[RPBE] cobalt metal (space group Fm3̄m, cubic), F at a vacancy trap site, FM, F coordinated by 9 Co: minimum F-Co distance = 2.14 Å, distance from F to the nearest ideal Co lattice site (vacant) = 0.58 Å